Computed values

* CrNb3S6 (P6322), no spin: LDA electronic DOS in a window of about ±0.4 eV centered on the Fermi energy 0.518 states/eV per atom
* Sr4WFe3O12 (P4/mmm): MS2 electronic DOS in a window of about ±0.4 eV centered on the Fermi energy 0.278 states/eV per atom, spin polarization ratio near the Fermi energy -87.08 %, max. atomic spin moment ms 1.232 Bohr magnetons
* MoTaV₂P₄ (P-6m2, #187), -3% biaxial strain in the (0001) plane: revPBE electronic DOS in a window of about ±0.4 eV centered on the Fermi energy 0.381 states/eV per atom
* HfFe₂Si₂ (Pbcm, #57), -3% biaxial strain in the (100) plane: PBE electronic DOS in a window of about ±0.4 eV centered on the Fermi energy 0.622 states/eV per atom, spin polarization ratio near the Fermi energy -4.57 %, max. atomic spin moment ms 1.098 Bohr magnetons, average of the two in-plane principal stresses (tension taken as positive) -13.94 GPa
* MoWNb₂S₈ (Pmm2, #25), +1% biaxial strain in the (010) plane: r2SCAN+rVV10 electronic DOS in a window of about ±0.4 eV centered on the Fermi energy 0.356 states/eV per atom, elastic strain energy 3.075 meV per atom, average of the two in-plane principal stresses (tension taken as positive) 2.706 GPa
* Al₅W (P6₃22, #182), +1.6% uniaxial strain along [0001], other dimensions held: LDA electronic DOS in a window of about ±0.4 eV centered on the Fermi energy 0.184 states/eV per atom, elastic strain energy 3.481 meV per atom, uniaxial normal stress (compression negative) 4.567 GPa
* WGe2SiO8 (Immm), +2.4% biaxial strain in the (001) plane: LDA electronic DOS in a window of about ±0.4 eV centered on the Fermi energy 0.233 states/eV per atom, elastic strain energy 18.60 meV per atom, average of the two in-plane principal stresses (tension taken as positive) 12.25 GPa
* NbSeTe (P3m1, #156): PBE+D3(BJ) electronic DOS in a window of about ±0.4 eV centered on the Fermi energy 0.757 states/eV per atom
* Nb₃Ta₃C₂As₄ (P-3m1, #164): PBEsol electronic DOS in a window of about ±0.4 eV centered on the Fermi energy 0.705 states/eV per atom
* Pb₃P₂As₄Cl₄ (P3m1, #156): rev-vdW-DF2 (remark: doubtful) electronic DOS in a window of about ±0.4 eV centered on the Fermi energy 0.222 states/eV per atom
* TaNb3S8 (P3m1): PBE+rVV10L (remark: doubtful) electronic DOS in a window of about ±0.4 eV centered on the Fermi energy 0.668 states/eV per atom
* hexagonal NiMg₂ (P6₂22, #180), +1.2% biaxial strain in the (11-20) plane: LDA electronic DOS in a window of about ±0.4 eV centered on the Fermi energy 0.518 states/eV per atom
* WMoAl10 (P312), +1.5% uniaxial strain along [1-100]: PBEsol electronic DOS in a window of about ±0.4 eV centered on the Fermi energy 0.186 states/eV per atom
* WGeSi (Cm, #8): WC electronic DOS in a window of about ±0.4 eV centered on the Fermi energy 0.197 states/eV per atom
* Fe3O4 (Fd-3m): r2SCAN (remark: not the ground state) electronic DOS in a window of about ±0.4 eV centered on the Fermi energy 1.091 states/eV per atom, spin polarization ratio near the Fermi energy 2.13 %, max. atomic spin moment ms 3.756 Bohr magnetons; vs experiment: ordered moment 3.7 μB (powder, for Fe, 298 K, B (octahedral) site, room temperature uncertain)
* Ni₃GeSi₂ (Pm, #6): r2SCAN electronic DOS in a window of about ±0.4 eV centered on the Fermi energy 0.294 states/eV per atom
* NbSi₇C₄Ge₄ (P3m1, #156): rev-vdW-DF2 electronic DOS in a window of about ±0.4 eV centered on the Fermi energy 0.296 states/eV per atom
* Hf₃WO₈ (Cmmm, #65): PBEsol (remark: doubtful) electronic DOS in a window of about ±0.4 eV centered on the Fermi energy 0.516 states/eV per atom
* Ti₂CaO₄ (Cmcm, #63): r2SCAN electronic DOS in a window of about ±0.4 eV centered on the Fermi energy 0.395 states/eV per atom
* Sn5SbAs6 (Cm), +1% biaxial strain in the (100) plane, other dimensions held: PBE electronic DOS in a window of about ±0.4 eV centered on the Fermi energy 0.403 states/eV per atom, elastic strain energy 1.544 meV per atom, average of the two in-plane principal stresses (tension taken as positive) 0.879 GPa
* CuZn5O6 (P3m1), +2.25% shear strain between [11-20] and [0001]: WC (remark: doubtful) electronic DOS in a window of about ±0.4 eV centered on the Fermi energy 0.250 states/eV per atom
* Pd₃PtTi₄Si₈ (Pm, #6): LDA electronic DOS in a window of about ±0.4 eV centered on the Fermi energy 0.488 states/eV per atom
* WSiC2 (P3m1), +1.5% biaxial strain in the (0001) plane, other dimensions held: PBEsol electronic DOS in a window of about ±0.4 eV centered on the Fermi energy 0.343 states/eV per atom, elastic strain energy 8.288 meV per atom, average of the two in-plane principal stresses (tension taken as positive) 7.485 GPa
* RuTiSr₂O₆ (P4/mbm, #127), +2% biaxial strain in the (001) plane: PBE electronic DOS in a window of about ±0.4 eV centered on the Fermi energy 0.268 states/eV per atom, spin polarization ratio near the Fermi energy -41.74 %, max. atomic spin moment ms 1.374 Bohr magnetons, elastic strain energy 8.477 meV per atom, average of the two in-plane principal stresses (tension taken as positive) 5.647 GPa
* Mo₂WZr₃N₆ (P3m1, #156): r2SCAN electronic DOS in a window of about ±0.4 eV centered on the Fermi energy 0.425 states/eV per atom
* Ti₄TaZr₃Si₈ (Pmm2, #25): revPBE electronic DOS in a window of about ±0.4 eV centered on the Fermi energy 0.581 states/eV per atom
* Sn₄Se₅Te₃ (P3m1, #156): PBE electronic DOS in a window of about ±0.4 eV centered on the Fermi energy 0.510 states/eV per atom
* GaIn₅Li₆ (P3m1, #156): r2SCAN+D3(BJ) electronic DOS in a window of about ±0.4 eV centered on the Fermi energy 0.145 states/eV per atom
* Ta₃W₂HfN₆ (Pmm2, #25): PBE electronic DOS in a window of about ±0.4 eV centered on the Fermi energy 0.390 states/eV per atom
* TaSiC2 (P3m1), -0.5% biaxial strain in the (10-10) plane: RPBE electronic DOS in a window of about ±0.4 eV centered on the Fermi energy 0.314 states/eV per atom
* Sn3Ge5 (Pm): r2SCAN+D3(BJ) electronic DOS in a window of about ±0.4 eV centered on the Fermi energy 0.050 states/eV per atom
* Ge₂As₂Te₅ (P-3m1, #164), P-3m1 order with 43% unlike pairs: LDA electronic DOS in a window of about ±0.4 eV centered on the Fermi energy 0.167 states/eV per atom